DFT results

compound & space group & case & theory & result \\
\hline
RbBH4 & F-43m & on the lattice of CsBH4 & HSE06+BSE & exciton binding energy (lowest direct state) 1.423 eV; energy of the first bright exciton 5.536 eV; refractive index n at 589 nm with electron-hole interaction 1.607 \\
ordered Ag$_{2}$SnSTe$_{0.5}$Se$_{1.5}$ & P1 & - & HISS & reciprocal of the direction-averaged inverse hole effective mass 1.119 m_e; excess enthalpy over a mechanical mixture of Cmc21 Ag$_{2}$SnSSe$_{2}$ and Cmc21 Ag$_{2}$SnSTe$_{2}$ 2.418 meV atom⁻¹ \\